crystal  space group  system  functional  remark  result
NaAl2F7  No. 74  element: Na, temperature: 600, vacancies: 2  PET-MAD corrected by r2SCAN, by classical dynamics  perhaps an upper limit  log₁₀ of the sodium self-diffusion coefficient (or its upper limit) from molecular dynamics with a DFT-corrected interatomic potential at 600 K with 2% of Na sites vacant -7.14 cm²/s
Na3YBr6  No. 70  element: Na, temperature: 600, vacancies: 2  PET-MAD corrected by r2SCAN+rVV10, by classical dynamics  -  log₁₀ of the sodium self-diffusion coefficient (or its upper limit) from molecular dynamics with a DFT-corrected interatomic potential at 600 K with 2% of Na sites vacant -5.75 cm²/s; log Na-ion conductivity (or upper bound) at 600 K with 2% Na vacancies -1.07 log₁₀ of S/cm; Arrhenius activation energy of sodium diffusivity with 2% of sodium sites unoccupied from MD simulations using a DFT-corrected machine-learning potential 0.47 eV